First-principles data

[r²SCAN+rVV10] amorphous Ta20.2Al8.8Ba3.6O67.4 (remark: a learned potential made the glass; this method failed its lab check; its conductivities tend to be low): Allen-Feldman thermal conductivity (600 K) = 0.737 W/(m K)
[r²SCAN+rVV10] amorphous C54Si46 at 2.572 g/cm³ (remark: a learned potential made the glass; the glass is under strong stress; this method failed its lab check; its conductivities tend to be low): Allen-Feldman thermal conductivity (100 K) = 0.539 W/(m K), Allen-Feldman thermal conductivity (150 K) = 0.849 W/(m K), Allen-Feldman thermal conductivity (200 K) = 1.06 W/(m K), Allen-Feldman thermal conductivity (250 K) = 1.21 W/(m K), Allen-Feldman thermal conductivity (400 K) = 1.43 W/(m K), Allen-Feldman thermal conductivity (500 K) = 1.49 W/(m K)